barium zinc aluminum sulfide BaZnAl$_{2}$S$_{5}$ (space group P2$_{1}$) / r²SCAN / volume 24.3 A^3/atom
magnesium manganese boride MgMnB$_{4}$ (space group Pbam) / r²SCAN / formation energy from the elements -0.29 eV/atom
InGaSb4 (space group Pm) / r²SCAN+rVV10 / formation energy from the elements -0.08 eV/atom
zinc molybdenum oxide Zn$_{3}$MoO$_{6}$ (space group P2) / r²SCAN / volume 11.4 A^3/atom
Be4P2S (space group P42/nmc) / diffusion Monte Carlo on cohesion (with LDA's fixed nodes, against r²SCAN+rVV10) / change in cohesive energy on going from DFT to diffusion QMC -0.36 eV/atom
tantalum niobium carbide Ta$_{4}$Nb$_{2}$C$_{5}$ (space group C2/m) / r²SCAN+DMFT at 600 K with a fixed double counting / magnetic-ion PDOS normalized to the total DOS at the poorer DMFT gap edge (0 when the gap is absent or determined by a wide band) 0.00 %
Ti3InBi (space group I4/mmm) / r²SCAN+rVV10 / maximum local magnetic moment 1.02 μB / μ_0M_s 0.00 T / abs(P(E$_{F}$)) 0.00 % / energy of the lowest non-ferromagnetic order relative to the ferromagnetic state -22.6 meV per magnetic atom
Hf-Nb-Mn compound HfNbMn$_{4}$ (space group P6$_{3}$mc) / r²SCAN / shear modulus of elasticity 98 GPa / Young's modulus (Y) 216 GPa
Li2TcI6 (space group P-31m) / r²SCAN / volume 32.3 A^3/atom
AgZnAlO3 (space group P21/m) / r²SCAN / volume 11.4 A^3/atom
cobalt palladium zinc sulfide CoPd$_{5}$ZnS$_{2}$ (space group I$\bar{4}$m2) / r²SCAN / magnetization M 0.00 Bohr magnetons per atom
TaWO5 (space group Pba2) / r²SCAN+U / shear modulus of elasticity 87 GPa / Young's modulus (Y) 227 GPa